DFT results

formula, system, functional, remark, isotropic ²⁷Al hyperfine coupling a [MHz], axial ²⁷Al hyperfine coupling b (A∥ = a + 2b) [MHz]
alpha-Al2O3, "interstitial Fe (Fe_i), charge +1, spin 3/2, about Ci symmetry, nucleus: Al with 6 O at 1.84 to 2.03 Å and 1 Fe at 2.19 Å, 2.19 Å from the atom with the most spin, mean of 2 alike", r2SCAN on HSE06 geometries, the isotropic part lacks core polarization, -23.9, 0.76